C2H10BN (P2_1/c), P = 3 GPa by r2SCAN+D3(BJ) -> calculated minimum vertical band gap 7.038 eV